Simulation summary

transition-state theory on optB88-vdW//r2SCAN+rVV10 (no better than guessing on published processes) run on clean W(110) surface versus an a-SiO2 surface with 4.1 OH groups per nm², initial uptake of MoCl5 after the inhibitor pentanenitrile (100 Pa; a full layer wherever it stays), gas-phase precursor at a pressure of 10 Pa (remark: r2SCAN+rVV10 missed its lab check on sticking probabilities; first steps on ideal surfaces, not a film's selectivity; one patch of a glass that a learned potential made; the limits are for a further step that takes 1 s or no time; the slab has a lower form; this approach missed its lab check on selectivity; uptake on SiO2 may be too low; uptake on W(110) is rough) finished: lower limit of log10 of the uptake rate on W(110) over that on SiO2 (400 °C) = -3.9, lower limit of log10 of the uptake rate on W(110) over that on SiO2 (550 °C) = -5.8, upper limit of log10 of the uptake rate on W(110) over that on SiO2 (400 °C) = 0.4, upper limit of log10 of the uptake rate on W(110) over that on SiO2 (550 °C) = 1.0